Computed values

Task: estimate the DFT (r2SCAN) result for the (100) surface of In in I4/mmm.
Answer: surface energy σ 0.38 J/m²
Measurements on In (I4/mmm) find a mean surface energy of 0.63 J/m² (generally measured just below the melting point).

Q: What does DFT (r2SCAN) give for the (110) surface of Ni7Ge in Fm-3m?
A: The surface energy σ is 2.28 J/m².

Q: What does DFT (r2SCAN) give for the (40-3) surface plane of monoclinic Fe8In2Sn in #12?
A: The surface energy σ is 1.51 J/m².

Q: What does DFT (r2SCAN) give for the (101) surface plane of defect chalcopyrite ZnGa2Se4?
A: The surface energy σ is 0.48 J/m².

Q: What does r²SCAN+rVV10 give for the (11-2) surface plane of monoclinic Cu2MgSiSe3S in #8?
A: The surface energy σ is 0.64 J/m².

Q: What does DFT (r2SCAN) give for the (231) surface plane of orthorhombic HfOsSi in #46?
A: The surface energy σ is 2.27 J/m².

Task: estimate the r²SCAN+U result for the (120) surface plane of monoclinic Fe2P3O10 in #11.
Answer: surface energy σ 0.76 J/m²

Task: estimate the DFT (r2SCAN) result for the (31-2) surface plane of monoclinic Ni5Os2 in #15 (spin-restricted).
Answer: surface energy σ 2.62 J/m²

Task: estimate the DFT (r2SCAN) result for the (001) surface plane of tetragonal Fe6RhSi in #123.
Answer: surface energy σ 2.15 J/m²

Task: estimate the DFT (r2SCAN) result for the (10-12) surface of ZrFe3Ge2 in P63/mmc.
Answer: surface energy σ 1.97 J/m²

Task: estimate the r²SCAN+rVV10 result for the (101) surface of CaZn2Te3 in Cc.
Answer: surface energy σ 0.38 J/m²

Task: estimate the DFT (r2SCAN) result for the (100) surface plane of tetragonal Ti6Ga2C in #123.
Answer: surface energy σ 1.90 J/m²

Q: What does DFT (r2SCAN) give for the (010) surface plane of monoclinic NiWO4?
A: The surface energy σ is 0.78 J/m².

Task: estimate the DFT (r2SCAN) result for the (114) surface of Pd5InAl2 in I4/mmm.
Answer: surface energy σ 1.38 J/m²

Q: What does DFT (r2SCAN) give for the (201) surface plane of triclinic Ag5Au4Sn in #2?
A: The surface energy σ is 0.80 J/m².

Task: estimate the r²SCAN+rVV10 result for the (21-31) surface plane of rhombohedral Ho2FeAl3 in #166.
Answer: surface energy σ 1.69 J/m²